Simulation summary

| Crystal | Symmetry | System | Theory | Remark | Result |
|---|---|---|---|---|---|
| atomic F adsorbed on α-cristobalite SiO2(101) with 4.9 Cl per nm² | - | coverage 0.61 per nm² | ωB97M-V//r2SCAN+rVV10 | not checked against measurements; at best metastable, as a reacted form is lower in r2SCAN+rVV10 | E_ads (negative for stable adsorption) -0.35 eV; adsorption energy per half F₂ molecule consumed, free F₂ as reference 0.47 eV |
| diamond (C) | - | substitutional yttrium (Y_C), neutral, 1 unpaired electron | HSE06 hybrid DFT | from a small supercell, whose images affect the defect strongly; rough, as an atom is too loosely held to be harmonic | bond-stretching force constant k between Y and its nearest C neighbor 24.8 eV/Å²; Y–C stretching force constant for the 2nd nearest C atom 28.5 eV/Å²; k_stretch(Y–C) for the 3rd–4th nearest C 24.9 eV/Å² |
| amorphous In-Ga-Zn oxide (In:Ga:Zn = 3:1:1) | - | O atom (neighbours Ga at 1.88 Å (which has 4 O), In at 2.15 Å (3 O), In at 2.24 Å (5 O), In at 2.52 Å (6 O); 3.09 Å from the defect) at an O vacancy (charge +1; the missing O was bonded to 2 In and 1 Zn; nearest metals In at 1.5 Å, In at 2.5 Å, Zn at 2.7 Å, Ga at 3.2 Å and In at 3.5 Å) | r2SCAN meta-GGA | not checked against measurements; a learned potential made the glass; this form is never the stable one in HSE06 | ¹⁷O a_iso -47.5 MHz; ¹⁷O hyperfine tensor eigenvalue closest to zero -36.3 MHz; principal value of A(¹⁷O) with the second-largest magnitude -36.4 MHz; largest-magnitude principal value of the ¹⁷O hyperfine tensor -69.6 MHz |
| clean TiN(100) | - | (diethylamino)trimethylsilane adsorbed, 1.16 nm² cell | r2SCAN+rVV10 | not checked against measurements | molecular adsorption energy (negative if bound) -1.01 eV |
| amorphous InGaZnO₄ bearing 6.9 OH groups per square nanometer | - | surface O atom (bonded to H and Ga, and to Ta of the adsorbate; 0.3 Å below the adsorbate-free surface's top heavy atom) beside the adsorbed product of the step O-TaCl4* + H2O → O-TaCl3(OH)* + HCl (earlier: TaCl5 binds at O-H and loses Cl as HCl), coverage 0.86 per nm² | PBEsol ΔSCF on r2SCAN+rVV10 geometries | its lab check passed, but had no case like this; one small patch, and a learned potential made the glass; the surface is metastable, as it has a lower form; the product may have lower forms | O 1s XPS peak position on a binding-energy scale zeroed at the adsorbate-free surface's vacuum level and calibrated with one measured line 537.54 eV; ΔE_B(O 1s) relative to the substrate line 2.89 eV |
| HfCp(NMe2)3 adsorbed on hydroxylated bixbyite Y2O3(111), with 3.1 bridging OH per nm² | - | coverage 0.52 per nm², intact | r2SCAN+rVV10 | a bond of the surface opens | q_ads (Bader, net) -0.17 e; shift in the local vacuum level above the surface upon adsorption 0.35 eV |
| gas-phase dissociation GaH3(OMe2) → GaH3 + Me2O | - | - | PBE0-D3(BJ)//ωB97X-D3(BJ) | not checked against measurements | BDE at 0 K 0.61 eV |
| amorphous SrTiO3 | - | reaction Ti-O + H2O → Ti-OH + H-O of one molecule with one Ti-O bond, at one 1.96 Å bond picked for a low product, with the attacked Ti bonded to 5 O, and the leaving O to 2 Ti and 1 Sr at angles of 103° and 121° to the bond | PBE0-D3(BJ) on r2SCAN+rVV10 geometries | not checked against measurements; a learned potential made the glass; other bonds change too; the search is unsure in glasses with a metal | initial-state energy (molecule next to the bond) referenced to the free gas and the bare glass -0.02 eV |
| RhGa₃ | #63 | r2SCAN structure, axes a < c < b | LAK + Boltzmann transport with a constant mean free path | not checked against measurements | orbital MR (B ⊥ I, Bλ = 100 T nm, three-axis average) 1.1 %; orbital MR (B ⊥ I, Bλ = 1000 T nm, three-axis average) 37 %; longitudinal orbital magnetoresistance Δρ/ρ at Bℓ = 100 T nm, averaged over three axes 0.62 %; longitudinal orbital magnetoresistance Δρ/ρ at Bℓ = 1000 T nm, averaged over three axes 15 % |
| amorphous In-Ga-Zn oxide (In:Ga:Zn = 4:2:3) | - | In atom (bonded to 6 O; 3.50 Å from the defect) at an O vacancy (charge 0; the missing O was bonded to 2 In and 1 Ga; nearest metals Ga at 1.6 Å, In at 1.8 Å, In at 1.9 Å, In at 3.1 Å and Ga at 3.3 Å) | HSE06 on r2SCAN geometries | such values missed their lab check, which had only other elements; a learned potential made the glass | C_Q(¹¹⁵In) 114 MHz |
| SiH₂Cl₂ on the (0001) surface of θ-TaN with a full NH layer in the positions of the next N | - | coverage 1.12 per nm², intact | r2SCAN+rVV10 | an idealized termination | adsorption-induced deformation energy of the surface 0.01 eV; adsorbate contribution to the deformation energy 0.00 eV; adsorbate-surface interaction energy relative to the deformed fragments -0.37 eV; nonlocal vdW term of the adsorption energy -0.27 eV; change in zero-point energy upon adsorption 0.01 eV; highest-frequency harmonic mode of the adsorbate 2274 cm^-1 |
| an O vacancy near the interface of nitrided SiO2 on the polar faces of 4H-SiC | - | 2.3 Å into the amorphous SiO2 from interface 2, the C face, (000-1), of 4H-SiC against nitrided SiO2, at a site bonded to 2 Si | r2SCAN meta-GGA | one site in one model; shallow levels aren't counted | trap charge state in equilibrium with E_F at E_v of 4H-SiC 2 e; thermodynamically stable charge state with the Fermi level at the 4H-SiC CBM 0.00 e |